{"formula": "gaseous VMe⁺", "case": "quartet, cation of: methylvanadium", "xc": "ωB97X-D3(BJ)", "remark": "a structure keeps a stray imaginary mode", "Hirshfeld charge of the vanadium atom [e]": 1.05, "net Hirshfeld charge on the Me ligand [e]": -0.05, "V Hirshfeld spin population": 3.00, "Hirshfeld-partitioned spin population of the methyl fragment": 0.00}